Simulation summary

Calculations on an O atom (bonded to 1 In, 1 Ga and 1 Zn; 2.74 Å from the defect) at an O vacancy holding one H (charge -1; as H on metal; the missing O was bonded to 2 In and 1 Zn; nearest metals In at 2.0 Å, In at 2.1 Å, Zn at 2.4 Å, Ga at 2.8 Å and Ga at 2.9 Å) in InGaZnO4 with an amorphous structure with r2SCAN (remark: such values missed their lab check; a learned potential made the glass; metals trap two of the electrons, and in HSE06 such forms are almost never as stable as charge +1) yield a quadrupole coupling C_Q of ¹⁷O of 3.91 MHz and a field-gradient asymmetry η of 0.34.